First-principles data

La4RuAg intermetallic [F-43m, no. 216]; r²SCAN; plasma frequency ωp 1.24 eV; vF,rms 1.35 ×10⁵ m/s; ρ·λ 46.2 ×10⁻¹⁶ Ω m²
SmPdTl intermetallic [P-62m, no. 189]; r²SCAN; plasma frequency ωp 3.38 eV; vF,rms 3.85 ×10⁵ m/s; ρ·λ 19.4 ×10⁻¹⁶ Ω m²; smallest principal plasma frequency 2.76 eV; Drude plasma energy (maximum over directions) 4.37 eV; resistivity scaling figure of merit ρλ for the best axis 11.2 ×10⁻¹⁶ Ω m²
BiP2O7 [P21/c, no. 14]; r²SCAN; plasma frequency ωp 0.90 eV; vF,rms 1.71 ×10⁵ m/s; ρ·λ 120 ×10⁻¹⁶ Ω m²; smallest principal plasma frequency 0.30 eV; Drude plasma energy (maximum over directions) 1.11 eV; resistivity scaling figure of merit ρλ for the best axis 81.5 ×10⁻¹⁶ Ω m²
YPd3Au3 intermetallic [R-3, no. 148]; r²SCAN; plasma frequency ωp 3.50 eV; vF,rms 4.69 ×10⁵ m/s; ρ·λ 20.0 ×10⁻¹⁶ Ω m²; smallest principal plasma frequency 3.49 eV; Drude plasma energy (maximum over directions) 3.50 eV; resistivity scaling figure of merit ρλ for the best axis 19.8 ×10⁻¹⁶ Ω m²
Ag3Zn6Ga2 intermetallic [C2/m, no. 12]; r²SCAN; plasma frequency ωp 6.54 eV; vF,rms 9.97 ×10⁵ m/s; ρ·λ 12.3 ×10⁻¹⁶ Ω m²; smallest principal plasma frequency 5.99 eV; Drude plasma energy (maximum over directions) 7.03 eV; resistivity scaling figure of merit ρλ for the best axis 10.4 ×10⁻¹⁶ Ω m²
cesium rubidium cadmium fluoride (Cs3RbCd2F9) [P-3m1, no. 164]; r²SCAN; plasma frequency ωp 0.76 eV; vF,rms 1.31 ×10⁵ m/s; ρ·λ 119 ×10⁻¹⁶ Ω m²; smallest principal plasma frequency 0.70 eV; Drude plasma energy (maximum over directions) 0.79 eV; resistivity scaling figure of merit ρλ for the best axis 116 ×10⁻¹⁶ Ω m²
strontium palladium arsenide (SrPd6As4) [P-6m2, no. 187]; r²SCAN; plasma frequency ωp 3.59 eV; vF,rms 4.00 ×10⁵ m/s; ρ·λ 16.2 ×10⁻¹⁶ Ω m²; smallest principal plasma frequency 3.28 eV; Drude plasma energy (maximum over directions) 4.15 eV; resistivity scaling figure of merit ρλ for the best axis 12.8 ×10⁻¹⁶ Ω m²
silver tantalum sulfide (AgTa3S6) [P63/mcm, no. 193]; r²SCAN; plasma frequency ωp 2.70 eV; vF,rms 3.52 ×10⁵ m/s; ρ·λ 24.0 ×10⁻¹⁶ Ω m²; smallest principal plasma frequency 0.86 eV; Drude plasma energy (maximum over directions) 3.26 eV; resistivity scaling figure of merit ρλ for the best axis 16.6 ×10⁻¹⁶ Ω m²